{"formula": "CoRhAl4", "sg": "R-3m", "xc": "PET-OMat-S (machine-learned potential)", "formation energy [eV/atom]": -0.49}
{"formula": "Ca3AsTaO7", "sg": "I4mm", "xc": "WC", "remark": "doubtful: it includes the strain energy of another functional's geometry", "formation energy [eV/atom]": -2.54}
{"formula": "InB5N6", "sg": "Amm2", "xc": "SevenNet-0+D3(BJ) (machine-learned potential)", "formation energy [eV/atom]": -0.66}
{"formula": "AuAlNI", "sg": "R3m", "xc": "rev-vdW-DF2", "formation energy [eV/atom]": -0.32}
{"formula": "Sb2CO5", "sg": "Imm2", "xc": "r²SCAN", "remark": "doubtful: it includes the strain energy of another functional's geometry", "formation energy [eV/atom]": -1.21}
{"formula": "PtTeSe", "sg": "P3m1", "xc": "optB88-vdW", "formation energy [eV/atom]": -0.32}
{"formula": "CdZnC2S6", "sg": "R-3", "xc": "PET-OMat-S (machine-learned potential)", "formation energy [eV/atom]": 0.04}
{"formula": "TaWCSi", "sg": "R3m", "xc": "GGA-PBEsol", "remark": "doubtful: it includes the strain energy of another functional's geometry", "formation energy [eV/atom]": -0.18}
{"formula": "Hf5Pt3Si8", "sg": "Pm", "xc": "PET-OMAD-S (machine-learned potential)", "formation energy [eV/atom]": -0.70}
{"formula": "MgMnGe2O6", "sg": "C2/c", "xc": "PBE+U", "formation energy [eV/atom]": -2.33}
{"formula": "WV3Se7Te", "sg": "P3m1", "xc": "PBE+D3(BJ)", "formation energy [eV/atom]": -0.60}
{"formula": "HfTi2VO8", "sg": "P-4m2", "xc": "r²SCAN", "formation energy [eV/atom]": -3.28}
{"formula": "Ga3AlN3Sb", "sg": "P3m1", "xc": "LDA", "formation energy [eV/atom]": -0.70}
{"formula": "Sb2SSeTe", "sg": "R3m", "xc": "GGA-PBE", "remark": "doubtful: it includes the strain energy of another functional's geometry", "formation energy [eV/atom]": -0.20}
{"formula": "HfTi3S4O4", "sg": "Cmmm", "xc": "GGA-PBE", "formation energy [eV/atom]": -2.05}
{"formula": "YSc2GaN4", "sg": "R-3m", "xc": "LDA", "remark": "doubtful: it includes the strain energy of another functional's geometry", "formation energy [eV/atom]": -1.75}
{"formula": "SiSn", "sg": "P63mc", "xc": "optB88-vdW", "remark": "doubtful: it includes the strain energy of another functional's geometry", "formation energy [eV/atom]": 0.17}
{"formula": "GdZn3", "sg": "Pmmm", "xc": "GGA-PBE", "remark": "not the ground state", "formation energy [eV/atom]": -0.19}
{"formula": "NaFeW2O8", "sg": "P2/c", "xc": "PBE+U", "formation energy [eV/atom]": -2.13}
{"formula": "Fe3Li3Se4", "sg": "Cm", "xc": "GGA-PBEsol", "remark": "not the ground state", "formation energy [eV/atom]": -0.42}
{"formula": "Ta2NiSe5", "case": "nanosheet", "xc": "r²SCAN", "formation energy [eV/atom]": -0.83}
{"formula": "Ni6GaBi", "sg": "Pmm2", "xc": "LDA", "formation energy [eV/atom]": -0.02}
{"formula": "MgTa11Si8", "sg": "P4/m", "xc": "optB88-vdW", "remark": "doubtful: it includes the strain energy of another functional's geometry", "formation energy [eV/atom]": -0.39}
{"formula": "MgCdSn8Se10", "sg": "P3m1", "xc": "r²SCAN", "formation energy [eV/atom]": -0.40}
{"formula": "Nb3CO2", "sg": "P-3m1", "xc": "GGA-PBE", "remark": "doubtful: it includes the strain energy of another functional's geometry", "formation energy [eV/atom]": -1.22}
{"formula": "Ca2NbSnO6", "sg": "I4/m", "xc": "GGA-PBEsol", "formation energy [eV/atom]": -2.55}
{"formula": "Nb6BiSb", "sg": "Pm-3", "xc": "r²SCAN", "formation energy [eV/atom]": -0.20}
{"formula": "ordered GaTe0.25Se0.75", "sg": "P3m1", "xc": "PET-OMat-S+D3(BJ) (machine-learned potential)", "formation energy [eV/atom]": -0.47}
{"formula": "Pt4B3", "sg": "C2/c", "xc": "LDA", "formation energy [eV/atom]": -0.07}
{"formula": "AuAlO2", "sg": "P3m1", "xc": "GGA-PBE", "remark": "doubtful: it includes the strain energy of another functional's geometry", "formation energy [eV/atom]": -1.30}
{"formula": "HfZrVN3", "sg": "P3m1", "xc": "GGA-PBEsol", "remark": "doubtful", "formation energy [eV/atom]": -1.67}
{"formula": "ZrMn6Al3As3", "sg": "P-6m2", "xc": "GGA-PBE", "remark": "doubtful: it includes the strain energy of another functional's geometry", "formation energy [eV/atom]": -0.32}